We ran harmonic transition-state theory on RPBE//rev-vdW-DF2 on the loss of one H atom from adsorbed BH3 to the Mo(321) surface, leaving BH2* and H*, at a fluorine precoverage of 10.8 atoms per nm² (1.11 nm² surface supercell) and found that its log10 of the reverse reaction rate per site in s⁻¹ at unit coverages and 300 °C is 10.4.
We ran harmonic transition-state theory on optB88-vdW//rev-vdW-DF2 on the reaction Ru(cyclo[CH2CHCHCHCHCH])* → Ru* + cyclo[CH2CHCHCHCHCH]* on Ru(10-15) precovered with 11.8 O per nm² (1.35 nm² surface supercell) (remark: the same calculation in rev-vdW-DF2 missed its lab check on clean surfaces' barriers; the layer rearranges into a higher form than its reference, and a lower one may exist; an adsorbed state may be short-lived; the barrier may be too high, as the path starts above the reactants' lowest state; the search may have missed a lower arrangement of the layer; a lower path may have been missed; only an estimate, as no saddle converged) and found that its log10 of the reverse reaction rate per site in s⁻¹ at unit coverages and 300 °C is -0.2.
When the reaction Rh(MeCp)(chd)* + H* → Rh(chd)* + MeCpH* on Rh(211) (MeCpH: 1-methylcyclopentadiene, chd: 1,3-cyclohexadiene) is calculated with harmonic transition-state theory on r2SCAN+rVV10//rev-vdW-DF2 (remark: the same calculation in rev-vdW-DF2 missed its lab check on barriers; the saddle is only one stage's, and another may be higher; a lower path, on which other bonds change too, may exist; DFT didn't follow the whole path; the slab's lower magnetic state isn't used), the log10 of the reverse reaction rate per site in s⁻¹ at unit coverages and 300 °C is -11.0.